Cu₂GaBSe₄ [Ama2, #40] (on the lattice of Cu2InBSe4) was studied in r²SCAN, where its density of states within about 0.4 eV of the Fermi level equals 0.101 states/eV per atom. S [Cmcm, #63] (at 4.5 GPa) was studied in r2SCAN+D3(BJ), where its calculated smallest direct gap equals 1.117 eV. Within rev-vdW-DF2, cubic NO₂ [Im3̄, #204] is found to have a mean electron effective mass of 4.34 m_e. Within TASK, C₇H₇ClO₄ [P1̄, #2] (+3% biaxial strain in the (010) plane) is found to have a calculated smallest direct gap of 3.539 eV. Within r²SCAN, a sheet of USbAsO6 (+2% biaxial strain in its plane) is found to have an energy relative to the unstrained cell of 4.467 meV/atom and a mean in-plane stress, positive in tension of 1.139 N/m. CH₂P₄ [P1, #1] was studied in r2SCAN+D3(BJ), where its volume equals 19.1 Å³/atom. Ti₂S [P6₃/mmc, #194] was studied in RPA@r2SCAN, where its formation energy equals -1.12 eV/atom. Within rVV10, C4H5NO4Se [P-1] is found to have a lattice constant a of 6.589 Å, a lattice constant b of 7.482 Å, a lattice constant c of 7.523 Å, a density of 2.213 g/cm³, a mean distance to the nearest neighbour of 1.253 Å and a shortest distance from O to its first shell of neighbours of 1.248 Å. Within HSE06+D3, C₃H₅N₉ [P1̄, #2] (-1% biaxial strain in the (001) plane) is found to have a longest distance from N to its first shell of neighbours of 1.438 Å and a strain normal to the (001) plane of 0.948 %. Within r²SCAN, EuMgAl₃ [I4̄m2, #119] is found to have a density of states within about 0.2 eV of the Fermi level of 0.649 states/eV per atom, a spin polarisation near the Fermi level of 61.68 %, a shear modulus (Hill average) of 42.12 GPa, a Young's modulus (Hill average) of 100.9 GPa, an elastic constant C11 of 94.57 GPa and an elastic constant C12 of 33.83 GPa. Within HSE06, Mn2GeBr6 [P-31m] (P-31m order with 67% unlike pairs) is found to have a net magnetic moment of 1.11 μB/atom. PtAg₁₅ [P6̄m2, #187] was studied in optPBE-vdW, where its formation energy equals 0.00 eV/atom. Ta₇W [C2/m, #12] (+4.5% shear strain between [010] and [001]) was studied in PBEsol, where its density of states within about 0.2 eV of the Fermi level equals 1.123 states/eV per atom, its energy relative to the unstrained cell equals 7.848 meV/atom and its shear stress equals 3.299 GPa. Within PET-MAD-S 1.6 (machine-learned potential), Ag₃PSe₄ [P4̄3m, #215] is found to have a volume of 25.3 Å³/atom. Within PBEsol+DMFT, PdIn₂Br₄Cl₂ [I4/mmm, #139] (-1.5% uniaxial strain along [001]) is found to have a largest lasting moment of a d shell in the paramagnet of 0.029 μB, a largest instantaneous moment of a d shell of 1.021 μB and a mass enhancement of the quasiparticles of 1.019. Sr₃Mg₃In₂Ga [P6̄2m, #189] was studied in SOGGA (remark: doubtful), where its density of states within about 0.2 eV of the Fermi level equals 0.614 states/eV per atom. NiZnAs [F-43m] was studied in optB88-vdW, where its formation energy equals -0.17 eV/atom. Within r2SCAN-L, L12 VPd₃ (-0.5% biaxial strain in the (001) plane) is found to have a net magnetic moment of 0.34 μB/atom. In₃Ga₄Sb₃As₄ [R3m, #160] was studied in PET-OMat-S (machine-learned potential), where its lowest optical phonon at the zone centre (negative if imaginary) equals 22.91 cm⁻¹. Within LDA, IrAgCu₂ [P2/m, #10] (remark: without LO-TO splitting) is found to have a highest zone-center phonon frequency of 268 cm-1. ZnAl2ZrN4 [Pm] was studied in MACE-MPA-0+D3(BJ) (machine-learned potential) (remark: without LO-TO splitting), where its highest zone-center phonon frequency equals 727 cm-1. Within DD-PBE0, NaHCl₂ [Pnnm, #58] (+1.5% uniaxial strain along [010]) is found to have a calculated band gap of 8.80 eV. Within rSCAN, FePbGe [P4₂/mcm, #132] is found to have a density of states within about 0.4 eV of the Fermi level of 0.567 states/eV per atom, a spin polarisation near the Fermi level of -30.76 % and a largest spin moment on one atom of 2.804 μB. Within OFR2, TaMo₂Si₂C₅ [P3m1, #156] is found to have a formation energy of 0.10 eV/atom.